compound; case; theory; remark; ⟨ICOHP⟩ of H–N bonds, added H bound to 1 N [eV]; mean ICOBI per H–N bond, added H with 1 N neighbors
clean (101̄0) surface of AlN following HF adsorption to a coverage of 2.2 molecules/nm²; surface unit cell of 0.93 nm²; r²SCAN+rVV10; from a provisional projection; -8.62; 0.84
β-Si3N4(0001) with 6.0 NH2 and 6.0 NH per nm², after adsorbing 1.3 HF per nm²; 1.50 nm² cell; r²SCAN+rVV10; from a provisional projection; -8.80; 0.89